Task: estimate the r2SCAN result for RuNbB [#51].
Answer: ⟨σ$_{abs}$⟩/V over the 700–1350 nm band for a small sphere in H₂O 2.85 μm² per μm³ and ⟨σ$_{abs}$⟩/V over the 400–700 nm band for a small sphere in H₂O 7.6 μm² per μm³

Task: estimate the r2SCAN result for Ruddlesden-Popper Sr3Mo2O7 [I4/mmm].
Answer: ⟨σ$_{abs}$⟩/V over the 700–1350 nm band for a small sphere in H₂O 15.9 μm² per μm³ and ⟨σ$_{abs}$⟩/V over the 400–700 nm band for a small sphere in H₂O 20.1 μm² per μm³